- monoclinic MgGaAlTe2Se2 (space group C2, No. 5): r²SCAN+rVV10 formation energy per atom -0.8 eV/atom